DFT results

r2SCAN+rVV10 predicts that an Al(111) (Fm-3m)/PtF4(100) (Fdd2) junction (remark: this method failed a lab check: work of separation) has a work of separation W_sep of 2.26 J/m2.
r2SCAN+rVV10 gives an AlInN2(100) (Pmc21) [wurtzite (11-20)]/Lu2WO6(100) (P2/c) junction a work of separation W_sep of 1.89 J/m2, a d_min (film–substrate) of 1.79 Å and a potential step due to the interface dipole of 0.830 eV.
r2SCAN+rVV10 predicts that a HfO2(100) (P42/nmc)/Dy2O3(110) (Ia-3) junction has a work of separation W_sep of 3.31 J/m2, a d_min (film–substrate) of 2.08 Å and a potential step due to the interface dipole of 1.17 eV.
r2SCAN+rVV10 predicts that the Sb4Te3Se3 bilayer has a normal stiffness per unit area of 36.5 GPa/nm, a tangential stiffness of 15.8 GPa/nm and an interlayer gap between outermost atomic planes of 2.95 Å.
r2SCAN+rVV10 predicts that I41md TaAs(101) on I4/mmm La2O2Te(103), fit 2 has a d_min (film–substrate) of 1.89 Å and a potential step due to the interface dipole of 1.64 eV.
HSE06 with r2SCAN's spin-orbit shift gives monolayer ZrS2 stacked on monolayer PtSeS a theoretical Eg(PtSeS) of 2.11 eV and a theoretical Eg(ZrS2) of 1.98 eV.
r²SCAN gives Hf5N4 (space group I4/m) an E_form of -1.7 eV/atom.
r2SCAN+rVV10 gives a FePd(101) (P4/mmm)/Pt5Se4(001) (P21/c) junction, coincidence cell 2 a work of separation W_sep of 2.14 J/m2, a d_min (film–substrate) of 2.45 Å and an interfacial contact potential of -0.606 eV.
r²SCAN predicts that TiMo3(013) surface (space group Immm) has a work function of 3.8 eV.
r2SCAN+rVV10 with HSE06 band edges predicts that NbRh3(100) (Pm-3m) on a BaTe(100) (Fm-3m) substrate (remark: this method failed a lab check: a barrier's change between two metals on one substrate) has a Schottky barrier to the conduction band of 0.512 eV and a Schottky barrier to the valence band of 1.53 eV.
r2SCAN+rVV10 with HSE06 band edges predicts that CdTe(100) (F-43m)/HfGeO4(001) (I41/a) has a valence band lineup (CdTe measured from HfGeO4) of 3.64 eV and a conduction band lineup (CdTe measured from HfGeO4) of -1.31 eV.
r2SCAN+rVV10 with HSE06 band edges predicts that Li3P(10-10) (P63/mmc)/MoSe2(0001) (P63/mmc) has a valence band lineup (Li3P measured from MoSe2) of 0.703 eV and a conduction band lineup (Li3P measured from MoSe2) of 0.587 eV.
r2SCAN+rVV10 with HSE06 band edges predicts that monolayer WSe2 stacked on monolayer HfS2 has a conduction band lineup (WSe2 measured from HfS2) of 1.32 eV.
r2SCAN+rVV10 predicts that a VNi3(112) (I4/mmm)/Pd5B2(201) (C2/c) junction has a work of separation W_sep of 3.88 J/m2, a d_min (film–substrate) of 2.00 Å and an interfacial contact potential of 0.196 eV.
r2SCAN+rVV10 with HSE06 band edges gives AgLaOS(102) (P4/nmm)/LaSF(001) (P4/nmm) a valence band lineup (AgLaOS measured from LaSF) of 0.878 eV and a conduction band lineup (AgLaOS measured from LaSF) of 0.918 eV.
r2SCAN+rVV10 with HSE06 band edges predicts that Hg2GeSe4(001) (I-4)/Si(100) (Fd-3m) has a valence band lineup (Hg2GeSe4 measured from Si) of -0.294 eV and a conduction band lineup (Hg2GeSe4 measured from Si) of -0.290 eV.
r2SCAN+rVV10 gives a Li(111) (Im-3m)/Mo5Ge3(110) (I4/mcm) junction, coincidence cell 4 a work of separation W_sep of 2.37 J/m2, a d_min (film–substrate) of 2.42 Å and an interfacial contact potential of -1.93 eV.
r2SCAN+rVV10 predicts that the interface between Cu3Au(111) and LiGaO2(010) (β-NaFeO2 type) has a metal–substrate distance of 2.01 Å.
r2SCAN+rVV10 predicts that the interface between Ru(0001) and KCl(001) (rock salt type) (remark: this method failed a lab check: a work of adhesion's change between two substrates) has a work of separation W_sep of 0.470 J/m2, a metal–substrate work of adhesion Wa (not exceeding 2σ_metal) of 0.467 J/m2 and a Young's contact angle of 149 degrees.
r2SCAN+rVV10 gives I4/mmm TiAl3(001) on F-43m CdS(100) a d_min (film–substrate) of 2.40 Å and a potential step due to the interface dipole of -1.93 eV.
r2SCAN+rVV10 predicts that a RbLaO2(0001) (R-3m)/BAs(111)A (F-43m) junction, coincidence cell 3 has a work of separation W_sep of 0.248 J/m2, a d_min (film–substrate) of 3.45 Å and a potential step due to the interface dipole of -2.72 eV.
r2SCAN+rVV10 predicts that a HfN(100) (Fm-3m)/CaSe(100) (Fm-3m) junction has a d_min (film–substrate) of 3.06 Å and a potential step due to the interface dipole of -0.193 eV.
r2SCAN with HSE06 band edges gives AlGaAs2(110) with a Ga overlayer (remark: this method failed a lab check: a barrier's change between two contacts on one III–V crystal; this method failed a lab check: a barrier's change between two nitrides or other such compounds on Si or Ge) a Schottky barrier to the conduction band of 1.15 eV and a Schottky barrier to the valence band of 0.591 eV.
r2SCAN+rVV10 gives a CaO(100) (Fm-3m)/SrBi2Ta2O9(100) (Cmc21) junction a d_min (film–substrate) of 2.17 Å and a potential step due to the interface dipole of -3.26 eV.
r2SCAN+rVV10 gives an Al(110) (Fm-3m)/CuInS2(110) (I-42d) junction a d_min (film–substrate) of 2.26 Å and a potential step due to the interface dipole of -1.01 eV.
r2SCAN+rVV10 with HSE06 band edges gives ScAl3(100) (Pm-3m) on a Lu2Si2O7(110) (C2/m) substrate (remark: this method failed a lab check: a barrier's change between two metals on one substrate) a Schottky barrier to the conduction band of 1.48 eV and a Schottky barrier to the valence band of 5.24 eV.
r2SCAN+rVV10 gives monolayer Bi2Te3 stacked on monolayer GaSe a binding energy per unit area of 12.7 meV/Å², a d_int of 3.61 Å and an interface dipole barrier of 0.0416 eV.
r2SCAN+rVV10 with HSE06 band edges gives F-43m CdS(110) on F-43m YPtSb(110) a valence band lineup (CdS measured from YPtSb) of -2.13 eV and a conduction band lineup (CdS measured from YPtSb) of -0.663 eV.
r²SCAN gives the (100) surface of Li2Cu3 (space group P-1) a surface energy per unit area of 0.9 J/m2.
r2SCAN+rVV10 gives a LiF(100) (Fm-3m)/Bi2O2Te(112) (I4/mmm) junction a work of separation W_sep of 0.271 J/m2, a d_min (film–substrate) of 2.66 Å and a potential step due to the interface dipole of -0.520 eV.
r2SCAN with HSE06 band edges gives BaSi on Si(001) a Schottky barrier to the conduction band of 0.427 eV and a Schottky barrier to the valence band of 0.692 eV.
r2SCAN+rVV10 with HSE06 band edges predicts that GaSe(0001) (P63/mmc)/Ag2MoO4(111) (Fd-3m) has a valence band lineup (GaSe measured from Ag2MoO4) of -0.104 eV and a conduction band lineup (GaSe measured from Ag2MoO4) of -1.81 eV.